Q: What does r2SCAN give for substitutional Ru on the W sublattice at the (211) twin boundary in C11b WSi2 (one segregated atom for every 0.85 nm² of boundary) (remark: not checked against measurements)?
A: The minimum segregation energy over all sites, relative to a substitutional site in bulk WSi2 (negative if bound) is -0.74 eV.